Within HSE06, Pb2LuAl3O8 (space group Pn-3m, No. 224) is found to have a theoretical VBM–CBM gap of 4.06 eV.
Tl3Ca2SbO6 (space group C2/m) was studied in HSE06, where its theoretical VBM–CBM gap equals 1.81 eV.
Li5Fe2(CO3)2(PO4)2 (space group P1, No. 1) was studied in HSE06, where its theoretical VBM–CBM gap equals 1.14 eV.
RbTaWO6 (space group Imma, No. 74) was studied in HSE06, where its theoretical VBM–CBM gap equals 4.23 eV. Experimentally, RbTaWO6 (Fd-3m) has a band gap of 3.8 eV (powder).
Within HSE06, MgNiAl4O8 (space group R3m, No. 160) is found to have a theoretical VBM–CBM gap of 5.17 eV.
Cu3GaAl2Se6 (space group C2) was studied in HSE06, where its theoretical VBM–CBM gap equals 1.92 eV.
LaSBr (space group P21/c) was studied in HSE06, where its theoretical VBM–CBM gap equals 3.64 eV.
Within r2SCAN+rVV10, Sr2RhAs (space group P2_1/m, No. 11) is found to have a theoretical VBM–CBM gap of 0.00 eV.